First-principles data

| compound | space group | case | method | remark | result |
|---|---|---|---|---|---|
| Ge | Fd-3m | Ti on Ge's site at the 90° Shockley partial, Burgers vector 1/6⟨112⟩, line along ⟨110⟩, glide plane (111), core structure: glide set, with the double-period reconstruction, one defect per 16.1 Å of line | HSE06 on r²SCAN geometries | the same calculation in r2SCAN missed its lab check in Si; an electronic state is unsure | binding energy to the dislocation (positive if they attract, Fermi level 0.04 eV above the valence band) 1.06 eV; binding energy to the dislocation (positive if they attract, Fermi level 0.61 eV above the valence band) 1.27 eV |
| Si | Fd-3m, #227 | Pb substituting for Si at an undissociated 60° dislocation, Burgers vector 1/2⟨110⟩, line along ⟨110⟩, glide plane (111), core structure: glide set, with a 5/7 ring and its core atoms paired along the line, one defect per 15.4 Å of line | dielectric-dependent r²SCAN hybrid on r²SCAN geometries | the same calculation in r2SCAN missed its lab check | binding energy to the dislocation (positive if they attract, charge 0) 1.02 eV |
| AlAs | F-43m, #216 | Be_Al at the Al core of the 30° Shockley partial dislocation, Burgers vector 1/6⟨112⟩, line along ⟨110⟩, glide plane (111), core structure: glide set, with its core atoms paired along the line, one defect per 16.1 Å of line | r²SCAN | this method missed its lab check in Si; includes the potential of a charged line, which depends on the cell | binding energy to the dislocation (positive if they attract, Fermi level 0.69 eV above the valence band) 1.11 eV; binding energy to the dislocation (positive if they attract, Fermi level 1.4 eV above the valence band) -0.12 eV |
| C | Fd-3m, #227 | C on an interstitial site at the 90° Lomer dislocation, Burgers vector 1/2⟨110⟩, line along ⟨110⟩, glide plane (001), core structure: 5/7 ring, one defect per 10.1 Å of line | r²SCAN | this method missed its lab check in Si; the crystal between the cell's cores is strongly sheared | binding energy to the dislocation (positive if they attract, Fermi level 0.05 eV above the valence band) 5.80 eV; binding energy to the dislocation (positive if they attract, Fermi level 3.5 eV above the valence band) 7.45 eV |
| ZnS | F-43m, #216 | P_S at the S core of the 30° Shockley partial dislocation, Burgers vector 1/6⟨112⟩, line along ⟨110⟩, glide plane (111), core structure: glide set, unreconstructed, one defect per 15.2 Å of line | r²SCAN | this method missed its lab check in Si | binding energy to the dislocation (positive if they attract, charge 0) 0.63 eV |
| GaAs | F-43m, #216 | Au_Ga at the Ga core of the 30° Shockley partial dislocation, Burgers vector 1/6⟨112⟩, line along ⟨110⟩, glide plane (111), core structure: glide set, with its core atoms paired along the line, one defect per 16.0 Å of line | HSE06 on r²SCAN geometries | the same calculation in r2SCAN missed its lab check in Si | binding energy to the dislocation (positive if they attract, Fermi level at mid-gap, charge 0 at the core and -1 in the bulk) 1.17 eV; binding energy to the dislocation (positive if they attract, charge +1) 1.96 eV; binding energy to the dislocation (positive if they attract, charge 0) 1.50 eV |
| Ag | Fm-3m | Au on Ag's site at the 1/2⟨110⟩ edge dislocation, Burgers vector 1/2⟨110⟩, line along ⟨112⟩, glide plane (111), one defect per 9.9 Å of line | r²SCAN on PBEsol geometries | this method missed its lab check; only the best place tried, as it's hardly bound or is repelled | binding energy to the dislocation (positive if they attract) 0.02 eV |
| InP | F-43m, #216 | In_P at the P core of the 30° Shockley partial dislocation, Burgers vector 1/6⟨112⟩, line along ⟨110⟩, glide plane (111), core structure: glide set, with its core atoms paired along the line, one defect per 16.7 Å of line | dielectric-dependent r²SCAN hybrid on r²SCAN geometries | the same calculation in r2SCAN missed its lab check in Si | binding energy to the dislocation (positive if they attract, Fermi level at mid-gap, charge 0 at the core and +1 in the bulk) 1.53 eV |
| BN | F-43m, #216 | silicon on the boron site at the undissociated screw dislocation, Burgers vector 1/2⟨110⟩, line along ⟨110⟩, lowest core structure found, one defect per 10.2 Å of line | r²SCAN | this method missed its lab check in Si | binding energy to the dislocation (positive if they attract, Fermi level 1.66 eV above the valence band) 1.00 eV; binding energy to the dislocation (positive if they attract, Fermi level 3.68 eV above the valence band) 2.31 eV |
| AlP | F-43m, #216 | Zn_i at the P-terminated core of the 30° Shockley partial, Burgers vector 1/6⟨112⟩, line along ⟨110⟩, glide plane (111), core structure: glide set, with its core atoms paired along the line, one defect per 15.5 Å of line | HSE06 on r²SCAN geometries | the same calculation in r2SCAN missed its lab check in Si | binding energy to the dislocation (positive if they attract, Fermi level at mid-gap, charge 0 at the core and +2 in the bulk) 1.89 eV; binding energy to the dislocation (positive if they attract, charge 0) 3.17 eV |
| Rh | Fm-3m | interstitial He at the 1/2⟨110⟩ edge dislocation, Burgers vector 1/2⟨110⟩, line along ⟨112⟩, glide plane (111), one defect per 9.3 Å of line | r²SCAN on PBEsol geometries | this method missed its lab check in other metals | binding energy to the dislocation (positive if they attract) 1.83 eV |
| GaN | P6_3mc, #186 | Li_i at a pure-edge threading dislocation with b = 1/3⟨11-20⟩, Burgers vector 1/3⟨11-20⟩, line along [0001], glide plane (1-100), core structure: 8 ring, one defect per 10.4 Å of line | r²SCAN | this method missed its lab check in Si; the clean core has a lower form, which was corrected for; the core shifts or is rebuilt, so it depends on the defects' spacing | binding energy to the dislocation (positive if they attract, charge +1) 2.19 eV |
| BAs | F-43m, #216 | Au_B at the B core of the 30° Shockley partial dislocation, Burgers vector 1/6⟨112⟩, line along ⟨110⟩, glide plane (111), core structure: glide set, with its core atoms paired along the line, one defect per 13.5 Å of line | HSE06 on r²SCAN geometries | the same calculation in r2SCAN missed its lab check in Si | binding energy to the dislocation (positive if they attract, Fermi level at mid-gap, charge 0 at the core and -1 in the bulk) 1.86 eV; binding energy to the dislocation (positive if they attract, charge +1) 2.08 eV; binding energy to the dislocation (positive if they attract, charge 0) 2.08 eV |
| SiC | P6_3mc, #186 | interstitial O at the core of the basal 90° Shockley partial dislocation with C core atoms, 4H polytype, Burgers vector 1/3⟨1-100⟩, line along ⟨11-20⟩, glide plane (0001), core structure: glide set, with the double-period reconstruction, one defect per 12.3 Å of line | r²SCAN | this method missed its lab check in Si; the core shifts or is rebuilt, so it depends on the defects' spacing | binding energy to the dislocation (positive if they attract, Fermi level at mid-gap, charge +1 at the core and 0 in the bulk) 4.50 eV; binding energy to the dislocation (positive if they attract, charge -2) 3.08 eV |
| Nb | Im-3m, #229 | Bi_Nb at the 1/2⟨111⟩ screw dislocation, Burgers vector 1/2⟨111⟩, line along ⟨111⟩, one defect per 8.5 Å of line | PBEsol | the same calculation in r2SCAN missed its lab check in other metals; only the best place tried, as it's hardly bound or is repelled | binding energy to the dislocation (positive if they attract) -0.08 eV |
| GaSb | F-43m, #216 | Be_Ga at the Sb core of the 90° Shockley partial dislocation, Burgers vector 1/6⟨112⟩, line along ⟨110⟩, glide plane (111), core structure: glide set, with the double-period reconstruction, one defect per 17.3 Å of line | dielectric-dependent r²SCAN hybrid on r²SCAN geometries | the same calculation in r2SCAN missed its lab check in Si; includes the potential of a charged line, which depends on the cell; an electronic state is unsure | binding energy to the dislocation (positive if they attract, charge -1) 0.33 eV |